Simulation summary

At the optB88-vdW//rev-vdW-DF2 level, CH2C(CH)OH on the (0001) surface of ruthenium (remark: the same calculation in rev-vdW-DF2 missed its lab check) shows a formation energy referenced to gas-phase CH4, H2O and H2 of 2.57 eV.

At the rev-vdW-DF2 level, CHCHCHCHCHCH2CHC adsorbed on Al-terminated θ-CuAl2(001) (remark: this method missed its lab check) shows a formation energy ΔEf with respect to gaseous CH4 and H2 of 8.14 eV.

According to r2SCAN+rVV10//rev-vdW-DF2, CH2CH2OH on the (110) surface of molybdenum (remark: the same calculation in rev-vdW-DF2 missed its lab check) has a formation energy referenced to gas-phase CH4, H2O and H2 of 0.91 eV.

According to PBEsol on r2SCAN geometries, V_Ta in a-Cu50Ta50 (mean of the per-site values) (remark: not checked against measurements; a learned potential made the glass; only 2 sites gave a value; sites were chosen for an easy hop of the host's atom) has a formation energy referenced to bulk Ta of 2.30 eV.

At the RPBE//rev-vdW-DF2 level, SiClOH adsorbed on Si-terminated hexagonal MoSi2(10-11) (remark: the same calculation in rev-vdW-DF2 missed its lab check) shows a formation energy (gas-phase reference states: H2O, SiH4, HCl, H2) of -1.69 eV.

According to optB88-vdW//rev-vdW-DF2, adsorbed H atom on CH3-precovered Rh(111), CH3 precoverage 6.0 × 10¹⁴ cm⁻² (supercell area of 1.01 nm²) (remark: the same calculation in rev-vdW-DF2 missed its lab check on clean surfaces; the search may have missed a lower arrangement of the layer) has a formation energy relative to H2(g) of -0.52 eV and an adsorption energy difference from the bare surface (positive if weaker) of -0.06 eV.

According to rev-vdW-DF2, CHCCHCHC adsorbed on N-terminated ε-TaN(10-11) (remark: this method missed its lab check) has a formation energy ΔEf with respect to gaseous CH4 and H2 of 4.80 eV.

According to HSE06 (relaxed in HSE06), the N_O defect in amorphous InGaZnO4 with a low mass density of 5.53 g cm⁻³ (oxygen position formerly bound to zinc (1.98 Å) and indium (2.15, 2.40, 2.40 Å), electron chemical potential at the CBM, atomic references ½N2 and ½O2) (remark: a learned potential made the glass; not checked against measurements, and a related check on crystals missed; one site in one model) has an E^f (q = +1) of 4.68 eV, an E^f (q = 0) of 4.60 eV and an E^f (q = -1) of 3.90 eV.

According to HISS, an O vacancy near the interface of amorphous HfO2 on single-layer MoS2 (2-coordinate site (bonded to Hf) in a-HfO2, 1.1 Å away from interface 1, electron chemical potential at the single-layer MoS2 VBM, O2 molecules as reservoir) (remark: one site in one model; the defect moves or rebonds away from this site; a lower structure may be missing; not checked against measurements) has a defect formation energy E_f for q = +2 of -1.16 eV.

According to RPBE//rev-vdW-DF2, Mo((CH3)3CN)(N(CH3)2) adsorbed on Mo/N-terminated β-Mo2N(001) (remark: the same calculation in rev-vdW-DF2 missed its lab check; the program warned about an electronic state) has a formation energy (reference phases: Mo(s), CH4(g), NH3(g), H2(g)) of 5.88 eV.

According to r2SCAN+rVV10//rev-vdW-DF2, Ni(CH3NC(CH3)NCH2)(Me-amd) adsorbed on Ni-terminated δ-Ni2Si(100) (axes b < a < c) (Me-amd: N,N'-dimethylacetamidinate) (remark: the same calculation in rev-vdW-DF2 missed its lab check) has a formation energy (reference phases: Ni(s), CH4(g), NH3(g), H2(g)) of 7.40 eV.

According to RPBE//rev-vdW-DF2, Al(CH3CH(CH3)O)(CH3)(ads) on gamma-TiAl(110) (Al-terminated) (remark: the same calculation in rev-vdW-DF2 missed its lab check) has a formation energy (reference phases: Al(s), CH4(g), H2O(g), H2(g)) of 1.59 eV.

According to HSE06 (relaxed in HSE06), a molecule of N2 occupying an interstice in an amorphous oxide of Ga and Zn in the atomic ratio 2:1 (relative to N2 gas with EF at the conduction band minimum, for a void-adjacent site whose q = 0 configuration is molecular N2 with neither N metal-bound) (remark: a learned potential made the glass; not checked against measurements; without dispersion; one site in one model) has an E^f (q = 0) of 0.33 eV.

At the r2SCAN+rVV10//rev-vdW-DF2 level, adsorbed C atom on CH-precovered Ir(111), CH precoverage 3.9 × 10¹⁴ cm⁻² (supercell area of 1.03 nm²) (remark: the same calculation in rev-vdW-DF2 missed its lab check on clean surfaces) shows a formation energy ΔEf with respect to gaseous CH4 and H2 of 1.77 eV and an adsorption energy difference from the bare surface (positive if weaker) of 0.36 eV.

According to HISS, V_O defect in amorphous In-Ga-Zn oxide, In/Ga/Zn = 10/1/1 (site average, EF at the conduction-band edge, referenced to ½O2) (remark: a learned potential made the glass; not checked against measurements) has an E^f (q = +2) of 3.18 eV.

According to r2SCAN meta-GGA, the O-site N dopant in amorphous InGaZnO (In/Ga/Zn = 5/1/3) (site bonds in the undoped host: Ga–O 1.79 Å, Zn–O 1.88 Å, In–O 2.10 Å, EF = E_VBM + Eg, atomic references ½N2 and ½O2) (remark: a learned potential made the glass; not checked against measurements, and a related check on crystals missed; one site in one model) has an E^f (q = +1) of 4.72 eV and an E^f (q = -1) of 5.07 eV.

According to HISS, O at an interstitial site in amorphous In-Ga oxide (In:Ga = 3:1 at. ratio) (at a site where it rests at charge 0 as a peroxide ion, with O bonded to In at 2.13 Å, In at 2.32 Å, In at 2.38 Å, and O bonded to In at 2.14 Å, In at 2.15 Å, Fermi level at the conduction band minimum, against ½O2) (remark: a learned potential made the glass; not checked against measurements, and a related check on crystals missed; one site in one model; includes a lasting rearrangement of the glass) has an E^f (q = -2) of -1.67 eV.

At the RPBE//rev-vdW-DF2 level, CH3C(O)NC on the (111) surface of copper (remark: the same calculation in rev-vdW-DF2 missed its lab check) shows a formation energy (gas-phase reference states: CH4, NH3, H2O, H2) of 6.09 eV.

At the HISS level, the O-site N dopant in amorphous InGaZnO (In/Ga/Zn = 1/3/2) (for EF at the conduction band minimum and ½N2 and ½O2 reservoirs, at the oxygen site formerly bound to gallium at 1.87, 1.87 and 1.88 Å) (remark: a learned potential made the glass; not checked against measurements, and a related check on crystals missed; one site in one model) shows an E^f (q = +1) of 6.99 eV and an E^f (q = -1) of 3.24 eV.

According to HISS, a near-interface Si vacancy at SiO2 on Si(001) (model 3) (site coordinated to 4 Si in the Si layer, 2.0 Å from interface 2, Fermi level at the top of the Si valence band, with respect to elemental Si) (remark: one site in one model; the defect moves or rebonds away from this site; includes a wider rearrangement of the stack; not converged with the cell's size; not checked against measurements) has a defect formation energy E_f for q = 0 of 2.60 eV and a defect formation energy E_f for q = -1 of 4.40 eV.

According to HSE06 (relaxed in HSE06), interstitial F in amorphous In-Zn oxide (In:Zn = 1:5) (at a site where it rests at charge -1 as a fluoride ion, with F bonded to In at 2.13 Å, In at 2.38 Å, Fermi level at the conduction band minimum, against ½F2) (remark: a learned potential made the glass; not checked against measurements; one site in one model) has an E^f (q = -1) of -3.28 eV.

According to HSE06 (relaxed in HSE06), interstitial O in a non-crystalline In-Ga-Zn mixed oxide (In:Ga:Zn = 4:1:1 by moles of metal) (site whose q = 0 relaxed structure is a peroxide, cation distances 2.01 Å (Zn), 2.21 Å (In) and 2.65 Å (In) for one O, 2.20 and 2.26 Å (both In) for the other, n-type limit with EF at the CBM, ½O2 reservoir) (remark: a learned potential made the glass; not checked against measurements, and a related check on crystals missed; one site in one model; includes a lasting rearrangement of the glass) has an E^f (q = 0) of 0.20 eV and an E^f (q = -1) of 0.35 eV.

According to HSE06 hybrid DFT, interstitial F in a non-crystalline In-Ga-Zn mixed oxide (In:Ga:Zn = 1:1:2 by moles of metal) (site where it relaxes to a fluoride ion in the -1 charge state, F coordinated to Ga (1.90 Å) and In (2.22 Å), Fermi level at the CBM, relative to ½F2) (remark: a learned potential made the glass; not checked against measurements; one site in one model; includes a lasting rearrangement of the glass) has an E^f (q = -1) of -2.99 eV.

According to HISS, O interstitial near the amorphous Al2O3/amorphous InGa3Zn2O8 interface (2.9 Å into the amorphous Al2O3 from interface 2, bonded to 4 Al at charge +2, bonded to 3 Al at charge -2, Fermi level at the VBM of amorphous InGa3Zn2O8, against O2 molecules) (remark: one site in one model; the defect moves or rebonds away from this site; not checked against measurements) has a defect formation energy E_f for q = +2 of -1.65 eV.